First-principles data

Lu₈Y₇MoO₁₈(O₂)₇ in Cm / r2SCAN meta-GGA / ρ: 7.36 g/cm3 / cohesive energy of the solid: 6.42 eV/atom
Rb₂Mo₃O₁₀ in C2/c / HSE06 hybrid DFT / net magnetic moment μ: 0.00 μB per atom
YSc₃O₆(111) surface in Ia-3 / r2SCAN+rVV10 / γ_surf: 1.25 J m-2
Na₃La₂(BO₃)₃ in Amm2 / r2SCAN meta-GGA / net magnetic moment μ: 0.00 μB per atom